First-principles data

compound  space group  case  functional  remark  direction-averaged hole mass m_h (harmonic mean) [m_e]
AgAlZrTe4  #82  -  DFT (r2SCAN)  doubtful  1.029
C18H10Cl2O2S2  P-1  at 2 GPa  vdW-DF-cx  -  4.629
C7H3F2N  #11  3 GPa  rVV10  doubtful  2.466
Mg2HgC3N6  #12  -  DFT-PBEsol  doubtful  0.886